Q: What does r2SCAN+rVV10 give for TlAsCl4 in P2_1/c?
A: The nearest-neighbour As–Cl distance is 2.20 angstrom and the nearest-neighbour Tl–Cl distance is 3.08 angstrom.